{"compound": "orthorhombic Mo₃VS₈", "space_group": "Pmm2", "method": "r²SCAN", "calculated band gap [eV]": 0.0}
{"compound": "rhombohedral Ca3SiO5", "space_group": "R3m", "system": "S substituting for O (site 1 of 9), 1 in 15", "method": "optB88-vdW", "remark": "doubtful: it includes the strain energy of another functional's geometry", "substitution energy [eV]": 3.4}